Simulation summary

[r2SCAN+rVV10] Al,W-codoped polar orthorhombic ZrO2 (Pca2₁) with 6.25% Al and 3.12% W on the cation sites, 0 GPa, Zr29Al2WO64 quasirandom supercell, single configuration: average effective coordination number of Al = 5.4, mean bond length around Al = 1.946 Å
[r2SCAN+rVV10] wurtzite AlN with Ga on 4.17% of the cation sites and Gd on 4.17% of the cation sites, stress-free, one quasi-random Al44Ga2Gd2N48 cell: average effective coordination number of Al = 4.0, mean bond length around Al = 1.895 Å, average effective coordination number of Ga = 4.0, mean bond length around Ga = 1.950 Å, average effective coordination number of Gd = 4.0, mean bond length around Gd = 2.203 Å
[r2SCAN+rVV10] monoclinic (P21/c) HfO2 with Al on 3.12% and Y on 3.12% of cation sites and compensating vacancies on 1.56% of O sites, 0 GPa, Hf30AlYO63 quasirandom supercell, single configuration: average effective coordination number of Al = 4.9, mean bond length around Al = 1.907 Å, average effective coordination number of Hf = 6.7, mean bond length around Hf = 2.123 Å, average effective coordination number of Y = 6.7, mean bond length around Y = 2.250 Å
[r2SCAN+rVV10] AlN with 6.25% cation-site Si doping compensated by 2.08% cation-site vacancies in the layered-hexagonal (h-BN-type) phase, layers held planar, epitaxial constraint: wurtzite-phase (0001), biaxial strain -2%, single quasirandom configuration, Al44Si3N48: average effective coordination number of Al = 3.3, mean bond length around Al = 1.778 Å, average effective coordination number of Si = 3.5, mean bond length around Si = 1.685 Å, average effective coordination number of N = 3.2, mean bond length around N = 1.772 Å
[r2SCAN+rVV10] layered hexagonal (held flat) AlN with Zn on 16.7% of the cation sites and Hf on 16.7% of the cation sites, clamped to the wurtzite phase's (0001) plane at 0% biaxial strain, one quasi-random Al32Zn8Hf8N48 cell: average effective coordination number of Al = 3.4, mean bond length around Al = 1.838 Å, average effective coordination number of Zn = 3.3, mean bond length around Zn = 1.939 Å, average effective coordination number of Hf = 4.2, mean bond length around Hf = 2.027 Å
[r2SCAN+rVV10] antipolar orthorhombic HfO2 (space group Pbca) in which aluminum substitutes for 6.25% of the cations and hydrogen for 3.12% of the anions, 0 GPa, Hf30Al2O62H2 quasirandom supercell, single configuration: average effective coordination number of Al = 5.8, mean bond length around Al = 1.968 Å, average effective coordination number of Hf = 6.8, mean bond length around Hf = 2.126 Å, average effective coordination number of H = 3.0, mean bond length around H = 2.082 Å
[r2SCAN+rVV10] layered hexagonal AlN co-doped with 25 cat% Sr and 25 cat% Ti, held flat, 0 GPa, Al24Sr12Ti12N48 quasirandom supercell, single configuration: average effective coordination number of Al = 3.9, mean bond length around Al = 1.941 Å, average effective coordination number of Sr = 4.7, mean bond length around Sr = 2.432 Å, average effective coordination number of Ti = 3.9, mean bond length around Ti = 1.965 Å
[r2SCAN+rVV10] layered hexagonal Al0.75Sc0.25N co-doped with 8.33 cat% Mg and 8.33 cat% Ti, held flat, 0 GPa, Al28Sc12Ti4Mg4N48 quasirandom supercell, single configuration: average effective coordination number of Al = 4.5, mean bond length around Al = 1.970 Å, average effective coordination number of Ti = 4.6, mean bond length around Ti = 1.984 Å, average effective coordination number of Sc = 4.9, mean bond length around Sc = 2.111 Å